DFT results

We ran ωB97M(2)//PBE0-D3(BJ) on the gas-phase reaction PtO2 → PtO + O (remark: not checked against measurements) and found that its molar reaction enthalpy at 298 K is 508.3 kJ mol⁻¹. When the gas-phase reaction La(iPrCp)3 + H2O → La(iPrCp)2(OH) + iPrCpH is calculated with PBE0-D3(BJ) (remark: not checked against measurements), the enthalpy change of the reaction at 298 K is 51.8 kJ mol⁻¹ and the ΔS(298 K, 1 bar) for the reaction is 65 J/(mol K). We ran PBE0-D3(BJ) on the gas-phase reaction AsH2(NHMe) → AsH + MeNH2 (remark: not checked against measurements) and found that its enthalpy change of the reaction at 298 K is 125.7 kJ mol⁻¹ and its ΔS(298 K, 1 bar) for the reaction is 144 J/(mol K). When the gas-phase abstraction WH2Cp2 + NH2 → WHCp2 + NH3 is calculated with ωB97M-V//ωB97X-D3(BJ) (remark: this method missed its lab check on transition metals' reaction enthalpies; strong spin-orbit coupling is left out), the ΔH of reaction at 298 K is -144.3 kJ mol⁻¹, the Gibbs free energy of reaction at 100 °C and 1 bar is -147.1 kJ mol⁻¹, the Gibbs free energy of reaction at 200 °C and 1 bar is -147.5 kJ mol⁻¹, the Gibbs free energy of reaction at 300 °C and 1 bar is -147.8 kJ mol⁻¹ and the Gibbs free energy of reaction at 400 °C and 1 bar is -147.9 kJ mol⁻¹. When the gas-phase reaction AlMe2(StBu) → AlMe2(SH) + Me2C=CH2 is calculated with CCSD(T)//PBE0-D3(BJ) (remark: not checked against measurements), the enthalpy change of the reaction at 298 K is 63.8 kJ mol⁻¹. When the gas-phase reaction P(NMe2)3 + H2O → P(NMe2)2(OH) + HNMe2 is calculated with PBE0-D3(BJ) (remark: not checked against measurements), the enthalpy change of the reaction at 298 K is -14.5 kJ mol⁻¹ and the ΔS(298 K, 1 bar) for the reaction is 30 J/(mol K). We ran CCSD(T)//PBE0-D3(BJ) on the gas-phase reaction SiBr3CH3 → SiBr2CH3 + Br (remark: not checked against measurements) and found that its molar reaction enthalpy at 298 K is 385.1 kJ mol⁻¹. When the gas-phase reaction InH2Br → InH + HBr is calculated with PBE0-D3(BJ) (remark: not checked against measurements), the enthalpy change of the reaction at 298 K is 146.0 kJ mol⁻¹ and the ΔS(298 K, 1 bar) for the reaction is 119 J/(mol K).